With HSE06+D3, we obtain for bismuth tantalate (Pnna, orthorhombic) a heat of formation of -2.27 eV/atom.
Calculations on Ge1 Hf2 (Pnma, orthorhombic) with DFT-r2SCAN yield a heat of formation of -0.59 eV/atom.
With DFT-HSE06, we obtain for Cu1 Ga1 O8 S2 (C2/m, monoclinic) a heat of formation of -1.38 eV/atom.
With DFT-r2SCAN, we obtain for ScAlB3 (Cmcm) a heat of formation of -0.59 eV/atom.
Calculations on C4 Ti2 V3 (C2/m, monoclinic) with DFT (LDA) yield a heat of formation of -0.74 eV/atom.
With DFT-HSE06, we obtain for Ge1 Mg1 O6 Te1 (R3, rhombohedral) a heat of formation of -1.62 eV/atom.
Calculations on Mg1 Ru1 Sb1 (P4/nmm, tetragonal) with r²SCAN+rVV10 yield a heat of formation of -0.35 eV/atom.
With DFT-r2SCAN, we obtain for Ir5 Nb1 (Cmmm, orthorhombic) a heat of formation of -0.42 eV/atom.
Calculations on Cu1 Pt2 S4 (I41/amd, tetragonal) with DFT-HSE06 yield a heat of formation of -0.37 eV/atom.
With DFT-r2SCAN, we obtain for Hf3 Ni4 Si4 (Immm, orthorhombic) a heat of formation of -0.88 eV/atom.
Calculations on Al1 Sc1 Y1 (P63/mmc, hexagonal) with DFT-r2SCAN yield a heat of formation of -0.34 eV/atom.
Calculations on As16 In16 O1 (Pm, monoclinic) (spin polarisation off) with DFT-r2SCAN yield a heat of formation of -0.40 eV/atom.
With DFT-HSE06, we obtain for O5 V1 Y2 (C2/c, monoclinic) a heat of formation of -3.32 eV/atom.
With HSEsol, we obtain for Zn8Ge8Sb15Te (C2) a heat of formation of -0.03 eV/atom.
With DFT-HSE06, we obtain for Bi1 Br1 O3 Ti1 (Pnma, orthorhombic) a heat of formation of -2.09 eV/atom.
With r²SCAN+rVV10, we obtain for Au1 Bi2 Rb1 (Cmcm, orthorhombic) a heat of formation of -0.18 eV/atom.
With DFT-r2SCAN, we obtain for delta1-molybdenum mononitride a heat of formation of -0.41 eV/atom. When MoN (phase not stated) is measured, the formation enthalpy is -70 kJ/mol.
Calculations on F5 Ga1 Mg1 (P-1, triclinic) with DFT-r2SCAN yield a heat of formation of -3.26 eV/atom.
With DFT-r2SCAN, we obtain for Li1 Zn12 (I4/mmm, tetragonal) a heat of formation of -0.04 eV/atom.
With DFT-r2SCAN, we obtain for Mn16 Ni1 Rh15 Si16 (Cm, monoclinic) a heat of formation of -0.71 eV/atom.
With r²SCAN+rVV10, we obtain for Ag16PdIn15Te24Se8 (P1) a heat of formation of -0.33 eV/atom.
With DFT-r2SCAN, we obtain for C19 Y15 (P4/mnc, tetragonal) a heat of formation of -0.47 eV/atom.
Calculations on La1 Rb1 S4 (P4/nbm, tetragonal) with r²SCAN+rVV10 yield a heat of formation of -1.49 eV/atom.
Calculations on Fe1 Ni2 O4 (Fd-3m, cubic) with DFT-r2SCAN yield a heat of formation of -1.36 eV/atom.
With r²SCAN+rVV10, we obtain for Ag3 P1 Te4 (I-42m, tetragonal) (spin polarisation off) a heat of formation of 0.05 eV/atom.
With DFT-HSE06, we obtain for Al3 Bi1 Cr4 Mg4 S16 (P2/m, monoclinic) a heat of formation of -1.18 eV/atom.
With DFT-r2SCAN, we obtain for cubic hafnium molybdate (P213, cubic) a heat of formation of -2.55 eV/atom.
Calculations on Cu5 In1 Pt6 (P2/m, monoclinic) with DFT-r2SCAN yield a heat of formation of -0.25 eV/atom.
Calculations on ThNI (R-3m) with r²SCAN+D4 yield a heat of formation of -1.97 eV/atom.
With DFT-r2SCAN, we obtain for LaNbN2 (P4/nmm) a heat of formation of -1.26 eV/atom.
With r²SCANh, we obtain for ordered Ba0.5Sr0.5Zr0.0625Ti0.9375O3 (Imm2, orthorhombic) a heat of formation of -3.45 eV/atom.
With r²SCAN+D4, we obtain for Bi4Se3 (R-3m) a heat of formation of -0.30 eV/atom.